| crystal | space group | theory | lowest optical phonon at the zone centre (negative if imaginary) [cm⁻¹] |
|---|---|---|---|
| Sn3Te2S2 | C2/m | PBEsol | 53.37 |
| SrYAgSe3 | P2_1/m | PBEsol | 46.78 |
| Ba4N2HBr | R-3m | PBEsol | 22.33 |
| Ag6Cu | R-3 | PBEsol | 92.53 |
| MgHf4In5 | P4/mmm | PBEsol | 21.47 |
| CdHg2ZnS4 | I-42m | Stillinger-Weber (force field) | 86.96 |
| AuCu2In4 | C2/m | PBEsol | 63.72 |
| KGeO6I | P312 | MACE-MPA-0 (machine-learned potential) | 95.66 |
| CsRbIn2O2 | Cm | LDA | 55.91 |
| KBaHgSb | F-43m | PBEsol | 44.15 |
| InGa4N2As3 | R3m | SevenNet-0 (machine-learned potential) | 33.03 |
| FrRbO4 | C2/m | PBEsol | 54.49 |
| Hf2Pt2S3Se5 | Cm | rVV10 | 54.10 |
| ZnInF6 | R-3 | SevenNet-0 (machine-learned potential) | 57.40 |
| Y2Fe3Al | P6_3/mmc | PBEsol | 79.57 |
| Ba2Mg3Pt2 | C2/m | MACE-MPA-0 (machine-learned potential) | 49.59 |